{"formula": "AlPdPt", "sg": "Pnma, No. 62", "case": "mercury dopant on an aluminum site, 1 of 8 replaced", "xc": "r2SCAN", "a-axis lattice constant [angstrom]": 5.446, "b-axis lattice constant [angstrom]": 4.096, "unit-cell parameter c [angstrom]": 7.953, "average distance from the dopant site to its 10 nearest neighbors [angstrom]": 2.778, "relative change in volume per atom [%]": 2.297}
{"formula": "In4CuPd", "sg": "I422, No. 97", "xc": "r2SCAN", "a-axis lattice constant [angstrom]": 6.646, "unit-cell parameter c [angstrom]": 5.405}
{"formula": "Ni2Se3", "sg": "R-3c", "xc": "r2SCAN", "a-axis lattice constant [angstrom]": 6.115, "unit-cell parameter c [angstrom]": 16.03}
{"formula": "BiSr2RbO5", "sg": "Immm, No. 71", "case": "sulfur dopant on an oxygen site (6-fold site), 1 of 20 replaced", "xc": "r2SCAN", "a-axis lattice constant [angstrom]": 4.392, "b-axis lattice constant [angstrom]": 6.461, "unit-cell parameter c [angstrom]": 11.49, "average distance from the dopant site to its 2 nearest neighbors [angstrom]": 2.492, "relative change in volume per atom [%]": 5.059}
{"formula": "CaBa2B2S6", "sg": "C2/m, No. 12", "case": "selenium dopant on a sulfur site (site 1 of 2), 1 of 18 replaced", "xc": "r2SCAN", "a-axis lattice constant [angstrom]": 11.60, "b-axis lattice constant [angstrom]": 6.588, "unit-cell parameter c [angstrom]": 8.019, "average distance from the dopant atom to the nearest neighboring atom [angstrom]": 1.954, "relative change in volume per atom [%]": 0.754}
{"formula": "HgZn7SeTe7", "sg": "Pm", "case": "I substituting for Te (site 3 of 7), 1 in 14", "xc": "r2SCAN", "a-axis lattice constant [angstrom]": 7.515, "b-axis lattice constant [angstrom]": 4.349, "unit-cell parameter c [angstrom]": 14.25, "average distance from the dopant site to its 4 nearest neighbors [angstrom]": 2.937, "relative change in volume per atom [%]": 1.619}
{"formula": "ordered W0.25Mo0.75S1.5Te0.5", "sg": "Pm, No. 6", "case": "iron dopant on a molybdenum site (site 1 of 3), 1 of 6 replaced", "xc": "r²SCAN+rVV10", "a-axis lattice constant [angstrom]": 5.634, "b-axis lattice constant [angstrom]": 3.254, "unit-cell parameter c [angstrom]": 13.09, "average distance from the dopant site to its 6 nearest neighbors [angstrom]": 2.458, "relative change in volume per atom [%]": -0.428}
{"formula": "Rb2MnCl6", "sg": "Fm-3m", "case": "O substituting for Cl, 1 in 24", "xc": "r2SCAN", "a-axis lattice constant [angstrom]": 9.881, "average distance from the dopant atom to the nearest neighboring atom [angstrom]": 1.639, "relative change in volume per atom [%]": -0.698}